orthorhombic Cl5Cs2ISn2 (Amm2), (001) biaxial strain, ε = +1% / DFT-r2SCAN / volume: 38.3 A^3/atom